DFT results

compound	system	theory	remark	ε(+2/0) above the valence band of orthorhombic-phase HfO2 [eV]
O vacancy with 2 La in place of 2 Hf beside it near the interface of orthorhombic HfO2(100) on amorphous SiO2	0.3 Å into the orthorhombic HfO2 from interface 1	TASK	one site in one model; involves a charge at which the stack's own anions bond to each other; the same calculation in HSE06 missed its lab check	0.46